Calculations on Cl on O's site next to N on O's site in monoclinic ZrO2 [P21/c] (charge +1, spin 1/2, on the O site with 3 Zr at a mean 2.09 Å and the O site with 3 Zr at a mean 2.09 Å, about C1 symmetry, nucleus: O with 4 Zr at 2.19 to 2.31 Å, 2.89 Å from the atom with the most spin) with r2SCAN on HSE06 geometries (remark: this charge is never the stable one; in a test radical the isotropic part was over 25% off the all-electron value) yield a ¹⁷O isotropic hyperfine coupling constant of -7.48 MHz and a uniaxial hyperfine constant b of the oxygen-17 nucleus (A∥ = a + 2b) of -3.16 MHz.
Calculations on an interstitial Cu atom neighboring Y substituting for Hf (Cu<sub>i</sub>–Y<sub>Hf</sub>) in monoclinic HfO<sub>2</sub> (charge +1, spin 1/2, about C1 symmetry, nucleus: O with 1 Cu at 1.91 Å, 2 Hf at 2.10 to 2.18 Å and 1 Y at 2.26 Å, 1.91 Å from the atom with the most spin) with HSE06 yield a ¹⁷O isotropic hyperfine coupling constant of -39.4 MHz, a uniaxial hyperfine constant b of the oxygen-17 nucleus (A∥ = a + 2b) of -16.3 MHz, a ¹⁷O nuclear quadrupole coupling e²Qq/h of -3.86 MHz, a η<sub>Q</sub> of 0.49, a Voronoi spin population of the atom of 0.090 electrons and a s contribution to the site's PAW-sphere spin magnetisation of 0.005 electrons.
Calculations on an interstitial H atom neighboring Ga substituting for Al (H<sub>i</sub>–Ga<sub>Al</sub>) in θ-Al<sub>2</sub>O<sub>3</sub> [#12] (charge 0, spin 1/2, on the Al site with 4 O at a mean 1.77 Å, about C1 symmetry, nucleus: O with 1 Ga at 1.89 Å and 3 Al at 1.93 to 1.98 Å, 2.28 Å from the atom with the most spin) with HSE06 (remark: this charge is never the stable one) yield a ¹⁷O isotropic hyperfine coupling constant of -32.5 MHz, a uniaxial hyperfine constant b of the oxygen-17 nucleus (A∥ = a + 2b) of -6.49 MHz, a ¹⁷O nuclear quadrupole coupling e²Qq/h of -2.25 MHz, a η<sub>Q</sub> of 0.05, a Voronoi spin population of the atom of 0.036 electrons and a s contribution to the site's PAW-sphere spin magnetisation of 0.004 electrons.